[r²SCAN] H interstitial at Si3N4/polar GaN interfaces, z = 1.0 Å into the a-Si3N4 from interface 1, GaN Ga face (0001) against amorphous Si3N4, coordination 1 N (q = +1) and 1 Si (q = -1) (remark: one site in one model; a metastable level in HSE06; the defect moves or rebonds away from this site; the same calculation in HSE06 missed its lab check): (0/-1) charge transition level above the VBM of GaN = 0.75 eV
[r2SCAN+rVV10] Nb dopant at the coincidence-site-lattice interface between Mo(110) and two stacked graphene sheets, area per solute 1.12 nm², commensurate at 16:22 surface cells, twist angle of 6.2°, in-plane strains of -0.1% and -2.6% in the graphene (remark: the same calculation in r2SCAN missed its lab check; an idealized interface, with no sites tried inside the graphene): Rice-Wang strengthening energy per solute atom (positive = strengthening, negative = embrittling), solute remaining on the Mo surface = 0.35 eV, areal change in interface separation energy caused by the solute, solute left on the Mo surface = 0.05 J m-2
[RPBE//r2SCAN+rVV10] initially unpassivated niobium (110) surface with iodine adsorbed to an areal density of 9.8 atoms/nm², 0.92 nm² surface cell (remark: a rebuilt layer, which a real surface needn't reach; r2SCAN+rVV10 missed its lab check on level shifts): work function = 4.89 eV, work function change relative to the unmodified surface = 0.50 eV
[LAK on r2SCAN geometries] amorphous Ga-Zn mixed oxide with a molar Ga-to-Zn ratio of 1:5, O atom (neighbours Ga at 1.86 Å (which has 4 O), Zn at 2.00 Å (4 O), Zn at 2.01 Å (2 O), Zn at 2.31 Å (4 O); 2.87 Å from the defect) at an O vacancy with one H 2.3 Å away (charge -1; as H on metal; the missing O was bonded to 1 Ga and 3 Zn; the metals nearest to the vacant site are Zn at 1.3 Å, Ga at 1.5 Å, Zn at 2.0 Å, Zn at 2.4 Å and Zn at 3.5 Å) (remark: such values missed their lab check; a learned potential made the glass; metals trap two of the electrons, and in HSE06 such forms are almost never as stable as charge +1): NQCC C_Q for ¹⁷O = -3.21 MHz, asymmetry ηQ of the quadrupole coupling tensor = 0.84
[r²SCAN] α-quartz silica in #154, substitutional N on the O site neighboring substitutional Mg on the Si site, lowest-energy structure taken separately for each charge (remark: not checked against measurements): V_rel (q = +2, EF = VBM) = 6.2 Å^3, trace of the relaxation volume tensor for q = +2, EF at the CBM = 36.0 Å^3
[r²SCAN] YAl3N4 in Cm, Er on Y's site, an ordered alloy: distance between Er and its nearest neighbor N in the +1 charge state = 2.10 angstrom, displacement of Er from the lattice site in charge state +1 = 0.09 angstrom
[one-shot HSE06 on r2SCAN+rVV10 orbitals and geometries] free-standing (100)-oriented anatase TiO2 film (I41/amd, 8 cation layers thick), 2×1 supercell, on each face 2 × (3 O → 2 N) per 72 Å² (remark: not checked against measurements; these methods wrongly put other TiO2 phases below rutile): energy referenced to the bulk rutile-type (P42/mnm) phase and free NH3 and H2O molecules at 0 K = 661.5 meV per cation, bulk energy of the corresponding polymorph with respect to rutile (P42/mnm) = -90.5 meV per cation
[r2SCAN+rVV10] polar orthorhombic (Pca21) HfO2 with Ca on 3.12% of the cation sites and Ta on 6.25% of the cation sites, stress-free, one quasi-random Hf29Ta2CaO64 cell, uniform polarization reversal with oxygen crossing the cation planes, through Pbcm: saddle-point volume per cation site = 32.36 Å^3, calculated bandgap energy (at the transition state) = 4.24 eV